DFT results

free-standing rutile (P42/mnm) SnO₂(101) slab with 6 cation layers, 27 Å² surface cell, 1 × (one O swapped for 2 F) on each of the top and bottom faces
functional: r²SCAN+rVV10
remark: not checked against measurements
surface energy (mean of both faces, relative to the crystal and free HF and H2O at 0 K): 0.78 J/m²
energy relative to the bulk rutile (P42/mnm) phase and free HF and H2O at 0 K: 221.3 meV per cation
energy change from the bare film (per O replaced by 2 F, taking up HF and giving off H2O, negative if favorable): -1.950 eV
magnitude of the difference between its faces' vacuum levels: 0.00 eV
change in ionisation energy from the bare film (from the bulk band edge, mean of both faces): 1.32 eV

H at an interstitial site in amorphous In-Ga oxide (In:Ga = 1:2 at. ratio), +1 charge, hydroxyl H on an O linked to Ga at 1.90, 1.95 Å, next O at 1.64 Å from H
functional: DFT (r2SCAN)
remark: a learned potential made the glass; this method's wavenumbers just missed their lab check
harmonic O-H stretch wavenumber: 2981 cm-1
O-H bond length: 1.002 Å
Bader charge of H: 0.63 e

an O vacancy holding two H in amorphous In-Ga-Zn oxide (In:Ga:Zn = 3:2:1), 8 sampled sites that can trap electrons, Fermi level at the conduction band minimum
functional: DFT (r2SCAN)
remark: a learned potential made the glass; not checked against measurements
share of sites whose stable charge is +2: 100 %

gaseous Ir(OMe)3, name: trimethoxoiridium
functional: ωB97X-D3(BJ)
Hirshfeld charge on the Ir atom: 0.32 e
Hirshfeld charge on each methoxo ligand: -0.11 e

bare amorphous InGaZnO4, surface Ga atom (bonded to 3 O, and to C of the adsorbate; 1.9 Å below the adsorbate-free surface's top heavy atom) beside intact adsorbed hexafluorobutadiene, coverage 0.86 per nm²
functional: HSE06 ΔSCF on r²SCAN+rVV10 geometries
remark: its lab check passed, but had no case like this; one small patch, and a learned potential made the glass; a bond of the surface opens
core-level Ga 2p3/2 binding-energy shift (relative to the substrate's own line): -0.18 eV

an isolated pair of neutral Ge and In atoms, lowest electronic state found, relative to the separate atoms
functional: scalar-relativistic Hartree-Fock
remark: not checked against measurements
interaction energy (1.4 Å apart): 30.72 eV
interaction energy (1.5 Å apart): 20.56 eV
interaction energy (1.6 Å apart): 13.82 eV
interaction energy (1.8 Å apart): 6.141 eV
interaction energy (2 Å apart): 1.976 eV
interaction energy (2.2 Å apart): -0.064 eV

Ru(Me-amd)2(CO)2 adsorbed on Ru(10-11), Me-amd: N,N'-dimethylacetamidinate
functional: rev-vdW-DF2
remark: some starts fell apart, so it may be short-lived
shortest bond from adsorbate Ru to surface Ru: 2.75 Å
shortest bond from adsorbate N to surface Ru: 2.06 Å
shortest bond from adsorbate C to surface Ru: 2.03 Å
longest Ru-N bond length within the adsorbate: 2.17 Å
longest C-N bond length within the adsorbate: 1.49 Å
longest C-C bond length within the adsorbate: 1.53 Å

monoclinic HfO₂, space group P21/c, doped with gadolinium (6.25% of cation sites) and containing 1.56% compensating oxygen vacancies, Hf₃₀Gd₂O₆₃ SQS supercell, one configuration, matched to the polar phase's (111) plane at +3% biaxial strain, own lowest-energy orientation
functional: DFT (r2SCAN)
remark: not checked against measurements
mean static permittivity (at fixed strain): 18.7
static permittivity normal to the film (at fixed strain, with its long axis at about 55° to the film's normal, its twofold axis at about 55° to the film's normal and the normal within its obtuse angle): 18.7
mean optical permittivity: 4.59
lowest principal static permittivity (at fixed strain): 15.3
middle principal static permittivity (at fixed strain): 19.5
highest principal static permittivity (at fixed strain): 21.2

Ga1 N1, As interstitial defect, in the lowest-lying minimum on its diffusion path
functional: hybrid DFT (HSE06)
remark: a rival form or path lies close; not checked against measurements
relaxation volume (charge +3, Fermi level at the valence band top): 22.5 Å³
relaxation volume (charge +3, Fermi level at the conduction band bottom): 40.8 Å³

gas-phase reaction Ti(vinyl)(OMe)3 → TiH(OMe)3 + C2H2
functional: transition-state theory on PBE0-D3(BJ)
remark: not checked against measurements
log10 of the high-pressure rate constant in s⁻¹ (200 °C): -10.8
log10 of the high-pressure rate constant in s⁻¹ (300 °C): -6.5
log10 of the high-pressure rate constant in s⁻¹ (400 °C): -3.4

a-In–Ga–Zn–O with cation ratio In:Ga:Zn = 1:3:6, O atom (bonded to 4 Zn; 3.85 Å from the defect) at interstitial H (charge +1; as a hydroxyl; nearest metals Ga at 2.3 Å, Zn at 2.5 Å, In at 2.6 Å, In at 2.9 Å and Ga at 2.9 Å)
functional: LAK on r²SCAN geometries
remark: such values missed their lab check; a learned potential made the glass
quadrupole coupling C_Q of ¹⁷O: -1.39 MHz

gaseous SeH(tBu), name: (tert-butyl)hydridoselenium
functional: PBE0-D3(BJ)//ωB97X-D3(BJ)
remark: not checked against measurements; the ion is at best metastable
adiabatic electron affinity (the anion is in loosely held pieces): -0.07 eV
anion vertical detachment energy (the anion is in loosely held pieces): 2.18 eV

gaseous Nb(NH2)4, name: tetraamidoniobium
functional: PBE0-D3(BJ)//ωB97X-D3(BJ)
remark: not checked against measurements; a ground state's spin is unsure; the ion is at best metastable
adiabatic electron affinity: -0.43 eV
anion vertical detachment energy: 0.69 eV

argutite (GeO₂), Si dopant on a Ge site complexed with an O vacancy defect, charge +2, atom: Ge with 5 O at 1.77 to 1.87 Å, 2.1 Å from the defect
functional: PBEsol ΔSCF on r²SCAN geometries
remark: such values missed their lab check
core-level Ge 2p binding-energy shift (relative to the perfect crystal): 0.98 eV

reaction NiCp2(g) + 3 SiH2I2(g) → NiSi2(s) + 2 CpH(g) + SiI2(g) + 4 HI(g)
functional: CCSD(T) with measured sublimation enthalpies and rev-vdW-DF2's formation energy of the solid
reaction enthalpy at 298 K: 2.27 eV

aminated monoclinic HfO2(001), with 3.8 bridging NH2 and 3.8 bridging OH per nm², reaction aniline → NHPh* + H* (by N-H scission), 1.06 nm² cell, gas at 10 Pa
functional: transition-state theory on r²SCAN+rVV10
remark: this method missed its lab check on sticking probabilities; the slab has a lower form; with estimated vibrations
log10 of the prefactor of the reaction from the adsorbed state in s⁻¹ (250 °C): 12.9
log10 of the rate constant of the reaction from the adsorbed state in s⁻¹ (250 °C): 6.1

second transition state in the aqueous cleavage of the Ga-O bond of Ga(OH)2(H2O)-OSn(OH)3 (a cluster model of an oxide of In, Ga, Zn or Sn, such as IGZO or ITO) by HF with H3O⁺, 3 further explicit waters, etchant at 1 mol/L, its parts already together, a path on which the metal first binds the new group; at this point: Ga-O breaks
functional: ωB97M-V/SMD//B3LYP-D4
Ga-O Wiberg bond order (bond to the leaving group): 0.14
intrinsic atomic orbital charge on the central Ga: 1.44 e
intrinsic atomic orbital charge on the leaving O: -0.84 e

dissociation of adsorbed BHF into adsorbed BF and H on Ir(111)
functional: r²SCAN+rVV10//rev-vdW-DF2
remark: not checked against measurements
reaction energy (each species adsorbed separately): -1.59 eV

AlHCl₂* → AlCl₂* + H* on the Al-terminated Al₃Ta(110) surface
functional: rev-vdW-DF2
remark: this method puts whole depositions too far uphill
reaction energy (each species adsorbed separately): 0.69 eV

gaseous BCl2(NH2), name: aminodichloroborane
functional: ωB97X-D3(BJ)
zero-point energy: 0.932 eV
lowest harmonic wavenumber: 264 cm-1
highest harmonic wavenumber: 3736 cm-1

HCl_ads + O_ads -> OH_ads + Cl_ads on NiSi(111) (mixed Ni/Si-terminated)
functional: r²SCAN+rVV10//rev-vdW-DF2
remark: not checked against measurements
reaction energy (each species adsorbed separately): -1.57 eV

amorphous SiO₂ with 4.1 OH per 100 Å² of surface, reaction O-H* + AlCl3 → O-AlCl2* + HCl, surface cell area 1.45 nm²
functional: rev-vdW-DF2//r²SCAN+rVV10
remark: r2SCAN+rVV10 missed its lab check on barriers; one patch of a glass that a learned potential made; the adsorbed and transition states count from slightly different forms of the surface; the slab has a lower form
activation barrier (from the adsorbed state): 0.69 eV

gaseous ScMe3⁺, doublet, cation of: trimethylscandium
functional: ωB97X-D3(BJ)
zero-point energy: 2.707 eV

Cu6 cluster adsorbed on clean GaAs(110), most stable structure that is 3D or stands on the surface
functional: r²SCAN+rVV10
remark: an atom lies within the surface
shortest Cu-Cu distance within the cluster: 2.44 Å
shortest distance to a surface Ga atom: 2.35 Å
net Bader charge on the cluster: 0.62 e
net Hirshfeld spin moment on the cluster: 0.0 μB
adhesion energy against the free cluster frozen in this shape (positive if bound): 10.85 eV

amorphous In-Ga-Zn oxide (In:Ga:Zn = 3:1:2), Ga atom (bonded to 4 O; 3.50 Å from the defect) at an O vacancy holding one H (charge -1; as H on metal; the missing O was bonded to 4 In; nearest metals In at 1.9 Å, In at 2.0 Å, In at 2.3 Å, In at 2.3 Å and Ga at 3.5 Å)
functional: HSE06 on r²SCAN geometries
remark: such values missed their lab check; a learned potential made the glass; metals trap two of the electrons, and in HSE06 such forms are almost never as stable as charge +1
quadrupole coupling C_Q of ⁷¹Ga: 12.0 MHz

gaseous BMe2(PH3)⁻, singlet, anion of: dimethyl(phosphine)boron
functional: ωB97X-D3(BJ)
B-C distance (center to ligand): 1.593 Å
B-P distance: 1.850 Å
C-B-C angle: 119 degrees
C-B-P angle: 121 degrees

β-Si₃N₄ (P6₃/m), Sb dopant on a N site, charge +1, spin 1/2, on the N site with 3 Si at a mean 1.74 Å, about Cs symmetry, nucleus: N with 3 Si at 1.75 to 1.76 Å, 2.69 Å from the atom with the most spin, mean of 2 alike
functional: hybrid DFT (HSE06)
remark: this charge is never the stable one
principal ¹⁴N hyperfine value (smallest in size): 18.0 MHz
principal ¹⁴N hyperfine value (middle in size): 18.1 MHz
principal ¹⁴N hyperfine value (largest in size): 37.4 MHz
core-polarization part of the isotropic ¹⁴N hyperfine coupling: -6.08 MHz

Al1 N1, Sr dopant on an Al site, [defect] = 1×10²⁰ cm⁻³, q = -1, ignoring scattering from mobile carriers
functional: HSE06 (partly with r²SCAN force constants) + T-matrix and Boltzmann transport
remark: the same calculation in r2SCAN missed its lab check on dopants that give free carriers; the defect's scattering is probably a little low
mean phonon-defect scattering rate (2 THz): 5.4 ns⁻¹
mean phonon-defect scattering rate (3 THz): 430 ns⁻¹
mean phonon-defect scattering rate (4 THz): 190 ns⁻¹
mean phonon-defect scattering rate (6 THz): 100 ns⁻¹
mean phonon-defect scattering rate (8 THz): 120 ns⁻¹
mean phonon-defect scattering rate (12 THz): 110 ns⁻¹

cubic Si (Fd3̄m), Se substituting for Si at an extrinsic stacking fault (ESF) on (111), defect charge of 0
functional: r²SCAN (VASP)
remark: not checked against measurements
segregation energy (on the site nearest the fault plane, negative if bound): -0.078 eV
segregation energy (on the lowest site near the fault, negative if bound): -0.109 eV
change in the fault energy per 1% of sites (estimated for a dilute random solution): -1.2 mJ/m²

gas-phase ligand exchange Mo(CH2CHCH2)Cp(CO)2 + SiH2Cl2 → MoCpCl(CO)2 + SiH2ClCH2CHCH2
functional: ωB97M-V//ωB97X-D3(BJ)
Eckart tunneling factor at the highest transition state (100 °C): 1
Eckart tunneling factor at the highest transition state (200 °C): 1
Eckart tunneling factor at the highest transition state (300 °C): 1
Eckart tunneling factor at the highest transition state (400 °C): 1

isolated neutral Ni–Hg atom pair, lowest-energy state found, zero impact parameter, as a function of c.m. collision energy
functional: scalar-relativistic PBE0
remark: not checked against measurements
distance of closest approach (at 1 eV): 2.051 Å
distance of closest approach (at 3 eV): 1.890 Å
distance of closest approach (at 10 eV): 1.650 Å
distance of closest approach (at 30 eV): 1.406 Å
distance of closest approach (at 100 eV): 1.131 Å
distance of closest approach (at 300 eV): 0.888 Å

α-Al2O3 (R-3c), Br on O's site, net spin 2 μB at charge +3 and 1 μB at charge +2
functional: hybrid DFT (HSE06)
remark: one charge is never the lowest (negative U); the spin is unsure
mass-weighted displacement ΔQ between the charge states (+3/+2): 2.03 amu^½ Å
largest displacement of an atom between the charge states (+3/+2): 0.18 Å